crystal; symmetry; system; functional; result; experiment
KGaSe2; I-42d; +2.4% biaxial strain in the (001) plane; DFT (r2SCAN); "unit cell dimension a 7.450 Å; c 8.429 Å; density ρ 3.787 g/cm³; mean nearest-neighbour distance 2.660 Å; shortest Ga nearest-neighbour distance 2.431 Å; longest Ga–X distance (X = first-shell neighbor) 2.431 Å"; -
siderite (iron carbonate); R-3c, #167; (11-20) biaxial strain, ε = +1%; DFT (PBEsol); "unit cell dimension a 4.699 Å; c 15.04 Å; density ρ 4.053 g/cm³; mean nearest-neighbour distance 1.454 Å; shortest C nearest-neighbour distance 1.292 Å; longest C–X distance (X = first-shell neighbor) 1.293 Å"; unstrained FeCO3 (siderite, R-3c): a = 4.692, c = 15.38 Å (single crystal, X-ray diffraction), density 3.9 g/cm³